DFT results

Within harmonic transition-state theory on RPBE//rev-vdW-DF2, cleavage of fluorine from surface-bound Al(CH3)3F, with Al(CH3)3 and F both staying adsorbed, on RuAl(100) terminated by aluminum is found to have a 200 °C forward rate constant, log10(k/s⁻¹) of 10.0, a 300 °C forward rate constant, log10(k/s⁻¹) of 10.6, a 400 °C forward rate constant, log10(k/s⁻¹) of 11.0 and a 300 °C reverse rate constant per site at unit coverages, log10(k/s⁻¹) of 9.2. A Zn atom (bonded to 4 O; 3.23 Å from the defect) at an O vacancy holding two H (charge +2; as one H on metal and a hydroxyl; the missing O was bonded to 2 In, 1 Ga and 1 Zn; nearest metals Ga at 2.0 Å, In at 2.2 Å, Zn at 2.5 Å, In at 2.5 Å and Zn at 3.2 Å) in am-InGaZnO4 was studied in LAK on r2SCAN geometries (remark: such values missed their lab check; a learned potential made the glass), where its ⁶⁷Zn C_Q equals -24.6 MHz. The reaction C2F3O2* + H* → CF3COOH at a full inhibitor layer of CF3COOH (bound by CF3COOH + OH* → C2O2F3* + H2O; 3.4 per nm²) on amorphous SiO2 with 4.1 OH per nm² (1.45 nm² cell) was studied in transition-state theory on ωB97M-V//r2SCAN+rVV10 (remark: r2SCAN+rVV10 missed its lab check on layers' densities and losses; a lower path may exist; one patch of a glass that a learned potential made; the adsorbed product is no minimum; the products lie above the transition state; the slab has a lower form), where its log10(k_rev/s⁻¹) at 250 °C equals 12.2. The band of the Si-Ge stretch of GeH3 bonded to Si (mixed with the motion of the slab's own bonds; 2 modes per cell) at the reacting site after the step Ge2H6(g) → GeH3* + GeH3* (at the two atoms of one dimer (bare Si and bare Si)) on otherwise hydrogen-passivated Si0.25Ge0.75(001)-2×1 surface (2.5 nm² cell) was studied in GGA-PBEsol (remark: the product may have lower forms), where its average length of the stretching bonds equals 2.374 angstrom. Within transition-state theory on optB88-vdW//r2SCAN+rVV10, SiHCl3 adsorbed on bare Si(100), with buckled dimers (p(2×2)) (1.18 nm² cell) (remark: not checked against measurements) is found to have an activation energy for molecular desorption from the Arrhenius equation at 250 °C of 0.43 eV, a log10[k_des,mol (s⁻¹)] at 150 °C of 10.7, a log10[k_des,mol (s⁻¹)] at 250 °C of 11.7, a log10[k_des,mol (s⁻¹)] at 350 °C of 12.3 and a log10[k_des,mol (s⁻¹)] at 450 °C of 12.8. the gas-phase dissociative ionization e⁻ + Hf(MeCp) → Hf⁺ + MeCp + 2 e⁻ was studied in B2GP-PLYP-D3(BJ)//ωB97X-D3(BJ) (remark: not checked against measurements; spin-contaminated; an atom's spin-orbit lowering may be too small), where its thermochemical threshold at 0 K equals 10.77 eV. Within r2SCAN on r2SCAN+rVV10 geometries, a C atom (bonded to 2 H and 2 C; C-C 1.50 to 1.52 Å) of gaseous butanal (isolated molecule) is found to have a C Bader charge (ground state) of -0.02 e and a Bader charge on C in the core-hole state, including the charge of the hole of -1.10 e. Within harmonic transition-state theory on RPBE//rev-vdW-DF2, SiBrCl3* → SiCl3* + Br* on the Si/Ti-terminated C54-TiSi2(131) surface (lattice parameters a < b < c) (remark: no saddle was found on the path; the reactant is unbound in this method, so this means little) is found to have a 200 °C forward rate constant, log10(k/s⁻¹) of 13.0, a 300 °C forward rate constant, log10(k/s⁻¹) of 13.1 and a 400 °C forward rate constant, log10(k/s⁻¹) of 13.1. An O atom (of a hydroxyl; neighbours In at 2.15 Å (which has 5 O), In at 2.20 Å (6 O), Zn at 2.27 Å (5 O); H at 0.973 Å; 0.97 Å from the defect) at interstitial H (charge +1; as a hydroxyl; nearest metals Zn at 2.3 Å, In at 2.4 Å, In at 2.5 Å, Zn at 2.6 Å and In at 3.0 Å) in amorphous In-Ga-Zn oxide (In:Ga:Zn = 5:1:6) was studied in LAK ΔSCF on r2SCAN geometries (remark: a learned potential made the glass; without the cell's charged background, about 0.2 eV higher per unit of positive charge), where its O 1s core-level shift (CLS) from the mean O binding energy in the pristine film equals 1.87 eV. Within rev-vdW-DF2, the reaction MoCp(CO)2(NO)* → MoCp(CO)2* + NO* on Mo(111) (remark: it probably has a faster way to split) is found to have a d(Mo–N) at the transition state for the bond being cleaved of 2.66 angstrom, a TS imaginary mode frequency with a frozen slab (absolute value) of 18 cm⁻¹, a Bader charge on the adsorbate in the transition state (net) of -2.85 e and a zero-point energy contribution to the forward activation barrier of -0.01 eV. Co(CO)_ads → Co_ads + CO_ads on Co/Si-terminated CoSi2(110) was studied in r2SCAN+rVV10//rev-vdW-DF2 (remark: this method puts whole depositions too far uphill), where its ΔE_r (each adsorbed species calculated separately) equals -0.10 eV. Within r2SCAN on r2SCAN+rVV10 geometries, a Hf atom (in Br3Hf; bonded to 3 Br, and to 3 O of the surface) of the adsorbed product of the step O-H* + HfBr4 → O-HfBr3* + HBr on hydroxylated monoclinic HfO2(-111) surface (2.3 terminal OH/nm², 2.3 bridging OH/nm²) (coverage 0.76 per nm²) (remark: the product may have lower forms) is found to have a Hf Bader charge (ground state) of 2.43 e, a Bader charge on Hf in the core-hole state, including the charge of the hole of 2.44 e and a change in adsorbate Bader electron population from the ground state to the core-hole state (overestimates electron transfer) of 0.46. the gas-phase dissociative electron attachment e⁻ + RuO2I2 → RuOI2⁻ + O was studied in CCSD(T)//ωB97X-D3(BJ) (remark: not checked against measurements; a large triples correction), where its thermochemical threshold at 0 K equals 1.23 eV. The reaction Ru(cymene)(chd) → C16H21Ru* + H* (by C-H scission; Ru(cymene)(chd) = (1,3-cyclohexadiene)(p-cymene)ruthenium) at a full inhibitor layer of aniline (bound by aniline → C6H6N* + ½ H2; 1.9 per nm²), less one molecule per cell, on bare Ru(0001) (1.57 nm² cell) was studied in rev-vdW-DF2//r2SCAN+rVV10 (remark: not checked against measurements; a higher saddle may lie on the way), where its apparent activation energy relative to the separated reactants equals -1.77 eV and its change in transition-state energy due to the inhibitor (inhibited − uninhibited, most favorable site on each) equals 0.06 eV. Within optB88-vdW//rev-vdW-DF2, the surface reaction MoO(HCl)NCl(ads) → MoONCl(ads) + HCl(ads) on Mo/N-terminated β-Mo2N(001) (remark: this method puts whole depositions too far uphill; a bond is so stretched that an adsorbate may be little more than its pieces) is found to have a ΔE_r (each adsorbed species calculated separately) of -0.08 eV. A Ga atom (bonded to 4 O; 2.38 Å from the defect) at an O vacancy holding one H (charge -1; as H on metal; the missing O was bonded to 4 Ga; nearest metals Ga at 1.2 Å, Ga at 1.5 Å, Ga at 3.2 Å, Ga at 3.4 Å and Ga at 3.4 Å) in amorphous Ga2O3 was studied in r²SCAN (remark: such values missed their lab check; a learned potential made the glass; metals trap two of the electrons, and in HSE06 such forms are almost never as stable as charge +1), where its quadrupole interaction constant C_Q of the ⁷¹Ga nucleus equals 18.5 MHz and its quadrupolar asymmetry parameter η_Q equals 0.89.